Calculations on the (100) surface plane of tetragonal intermetallic MnCoZn2 [I4/mmm] (film 5.5 angstroms in thickness) with SOGGA yield a mean density of states in a window of roughly ±0.2 eV centred on EF of 0.588 states/eV per atom, a spin polarisation near the Fermi level of -40.16 % and a maximum local spin moment of 3.660 Bohr magnetons. Calculations on the (11-20) surface of PdAgSn2 [P-3m1] (10.4 Å film) with HSE03 yield a mean density of states in a window of roughly ±0.2 eV centred on EF of 0.376 states/eV per atom. Calculations on rhombohedral intermetallic Ti4Mo3 [R-3m] with PBEsol yield a mean density of states in a window of roughly ±0.2 eV centred on EF of 1.654 states/eV per atom, an isotropic shear modulus μ (Hill approximation) of 41.25 GPa, a VRH-averaged elastic modulus E of 114.8 GPa, an elastic stiffness coefficient c11 of 233.9 GPa, an elastic stiffness coefficient c12 of 160.5 GPa and an elastic stiffness coefficient c13 of 147.9 GPa. Calculations on the (100) surface of ThAu2Si2 [I4/mmm] (8.6 Å film) with r2SCAN+SOC yield a mean density of states in a window of roughly ±0.2 eV centred on EF of 0.464 states/eV per atom. Calculations on the (11-20) surface of SrLa2P [R3m] (4.1 Å film) with PBEsol yield a mean density of states in a window of roughly ±0.2 eV centred on EF of 1.707 states/eV per atom. With r2SCAN+D3(BJ)-ATM, we obtain for tetragonal strontium platinum silicide Sr2Pt4Si3 [I-4m2] a mean density of states in a window of roughly ±0.2 eV centred on EF of 0.564 states/eV per atom. With HSE06, we obtain for the (101) surface plane of tetragonal intermetallic Pd4Bi3 [I4/mmm] (film 10.4 angstroms in thickness) a mean density of states in a window of roughly ±0.2 eV centred on EF of 0.358 states/eV per atom. With PBEsol, we obtain for a (10-10)-oriented slab of lithium yttrium arsenide Li3YAs2 (~11 Å thick, indexed on the ordered crystal's axes, outermost Li replaced by In) a mean density of states in a window of roughly ±0.2 eV centred on EF of 0.276 states/eV per atom. Calculations on the (110) surface plane of orthorhombic magnesium nickel hydride MgNi2H3 [Cmce] (film 4.0 angstroms in thickness) with r2SCAN+rVV10 yield a mean density of states in a window of roughly ±0.2 eV centred on EF of 0.303 states/eV per atom. Calculations on a (10-10)-oriented slab of Ti3Nb3GeSi2 (~12 Å thick, indexed on the ordered crystal's axes, outermost Si replaced by Pt) with PBEsol yield a mean density of states in a window of roughly ±0.2 eV centred on EF of 0.888 states/eV per atom. With HSE06, we obtain for the (100) surface plane of tetragonal intermetallic CaAg3In [I4mm] (film 8.2 angstroms in thickness) (remark: doubtful) a mean density of states in a window of roughly ±0.2 eV centred on EF of 0.431 states/eV per atom. With PBEsol, we obtain for a (110)-oriented slab of calcium yttrium sulfide CaYS2 (~11 Å slab cut parallel to the {100} planes of the cubic parent structure) a mean density of states in a window of roughly ±0.2 eV centred on EF of 0.281 states/eV per atom. Calculations on the (0001) surface plane of rhombohedral iridium platinum antimonide IrPt3Sb8 [R-3] (film 3.7 angstroms in thickness) with HSE06 yield a mean density of states in a window of roughly ±0.2 eV centred on EF of 0.313 states/eV per atom. With SOGGA, we obtain for the (10-10) surface of Fe3In [P63/mmc] (9.3 Å film) a mean density of states in a window of roughly ±0.2 eV centred on EF of 0.900 states/eV per atom, a spin polarisation near the Fermi level of -35.87 % and a maximum local spin moment of 2.609 Bohr magnetons. Calculations on the (001) surface plane of monoclinic intermetallic Ca2Pd2In3 [C2/m] (film 13.6 angstroms in thickness) with r2SCAN+D3(BJ)-ATM yield a mean density of states in a window of roughly ±0.2 eV centred on EF of 0.624 states/eV per atom. With HSE06, we obtain for the (100) surface plane of monoclinic intermetallic Pt5Al [C2/m] (film 11.5 angstroms in thickness) a mean density of states in a window of roughly ±0.2 eV centred on EF of 0.540 states/eV per atom.